methylated amorphous SiO2 (a model of SiOCH), with 2.8 Si-CH3 and 1.4 OH per nm², reaction toluidine → C7H8N* + H* (by N-H scission, opening one of the surface's Si-O bonds; toluidine = p-toluidine), 1.45 nm² cell by optB88-vdW//r2SCAN+rVV10 (remark: not checked against measurements; one patch of a glass that a learned potential made; the slab may have a lower form) => adsorbed-product state energy with respect to the isolated reactants 0.20 eV
amorphous 2:1:2 indium-gallium-zinc oxide, O atom (bonded to 2 In, 1 Ga and 1 Zn; 3.97 Å from the defect) at interstitial H (charge -1; as H on metal; nearest metals Ga at 1.7 Å, Ga at 1.8 Å, In at 2.7 Å, Zn at 3.0 Å and Ga at 3.3 Å) by HSE06 on r2SCAN geometries (remark: such values missed their lab check; a learned potential made the glass; usually not the lowest form at this charge) => C_Q(¹⁷O) -2.23 MHz
polar Pca2₁ Hf₀.₅Zr₀.₅O₂ containing Lu on 6.25% of cation sites together with compensating O-site vacancies on 1.56% of O sites, single-domain (001) epitaxial film at +2% in-plane biaxial strain, single Hf₁₅Zr₁₅Lu₂O₆₃ SQS, 1 ∥ long axis, 3 ∥ polarization defined relative to the fluorite phase by r2SCAN+rVV10 (remark: not checked against measurements) => elastic stiffness coefficient c11 (Voigt notation) 268 GPa, elastic stiffness coefficient c22 (Voigt notation) 362 GPa, elastic stiffness coefficient c33 (Voigt notation) 351 GPa, elastic stiffness coefficient c23 (Voigt notation) 110 GPa, elastic stiffness coefficient c13 (Voigt notation) 80 GPa, elastic stiffness coefficient c12 (Voigt notation) 85 GPa
non-crystalline InGaZnO₄ formed by cooling at 270 kelvin per picosecond, O atom (bonded to 2 In and 2 Zn; 3.40 Å from the defect) at an O vacancy (charge 0; the missing O was bonded to 2 In and 1 Zn; nearest metals Zn at 1.7 Å, In at 1.8 Å, In at 2.3 Å, Ga at 3.2 Å and Ga at 3.2 Å) by HSE06 on r2SCAN geometries (remark: such values missed their lab check; a learned potential made the glass) => C_Q(¹⁷O) 2.85 MHz